Within hybrid DFT (HSE06), CsRbGeCl3Br (Amm2) (remark: doubtful: the cell and its end members may not have kept one structure) is found to have a ΔH_mix relative to Cs2GeCl3Br (I4mm) and Rb2GeCl3Br (I4mm) of 1.649 meV atom⁻¹. Within r²SCAN+rVV10, Mn2VSe3 (#6) is found to have a maximum site-projected spin moment of 3.868 Bohr magnetons. Within r²SCAN+D3(BJ), Ti2AsPSe8 (#12) is found to have an As–neighbour distance averaged over the 6 closest atoms of 2.593 angstrom and a P–neighbour distance averaged over the 6 closest atoms of 2.495 angstrom. Within hybrid DFT (HSE06), the (11-20) surface of YCuSe2 (P3m1) (4.0 Å film) is found to have a calculated band gap of 2.9 eV. The point defect Mg_Fe in FeSr2O3F (#107) (substituted fraction x = 1/4) was studied in DD-RSH-CAM, where its calculated maximum gap around the Fermi energy equals 4.457 eV, its calculated E_LUMO − E_HOMO equals 0.000 eV, its total magnetic moment per cell equals 4 Bohr magnetons and its maximum site-projected spin moment equals 4.284 Bohr magnetons. Rb2BaCd2Se3S (Cm) was studied in DFT (r2SCAN), where its ΔHf equals -1.4 eV/atom. Within hybrid DFT (HSE06), the (001) surface of Mo2Ge3 (C2/m) (8.0 Å film) (remark: doubtful: it includes the strain energy of another functional's geometry) is found to have an E_surf of 1.7 J/m^2. the NaSO2(001) surface (#13) (5.8-Å-thick slab) was studied in MACE-MPA-0 (machine-learned potential), where its E_surf equals 0.2 J/m^2. The point defect V_Pt× (next to 6 Cu and 6 Pt) in Cu2Pt7 (#162) (periodic cell with 27 atoms) was studied in HISS, where its density of states within about 0.4 eV of the Fermi energy equals 0.600 states/eV per atom. Within hybrid DFT (HSE06), the MoCaBa2O6(010) surface (#12) (11.7-Å-thick slab) is found to have a calculated band gap of 3.5 eV. the Al3Pd4Zr(10-10) surface (#166) (6.3-Å-thick slab) was studied in rev-vdW-DF2, where its calculated band gap equals 0.0 eV. Within PBEsol+DMFT, Ni3PtCo (#107) is found to have a largest paramagnetic-state d-shell local moment at long times of 1.366 Bohr magnetons and a maximum instantaneous local moment of a d shell of 1.798 Bohr magnetons. Within DFT (r2SCAN), the point defect V_Fe× in Pd6FeY (#123) (periodic cell with 32 atoms) is found to have a density of states within about 0.4 eV of the Fermi energy of 0.719 states/eV per atom, a spin polarization P close to the Fermi level of -21.03 %, a total magnetic moment per cell of 13.89 Bohr magnetons and a maximum site-projected spin moment of 3.659 Bohr magnetons. La2OSe2 (#36) was studied in DFT-PBEsol, where its calculated lowest direct bandgap equals 2.011 eV. the NiBa2F6(0001) surface (#164) (9.0-Å-thick slab) was studied in LDA+U, where its E_vac − E_CBM equals 0.9 eV. Within hybrid DFT (HSE06), Co substituting for Nb (4-fold site) in gamma-Nb4N3 (I4/mmm) (12.5% Co) is found to have a density of states within about 0.4 eV of the Fermi energy of 0.292 states/eV per atom, a spin polarization P close to the Fermi level of 6.70 %, a total magnetic moment per cell of 2.015 Bohr magnetons and a maximum site-projected spin moment of 2.064 Bohr magnetons.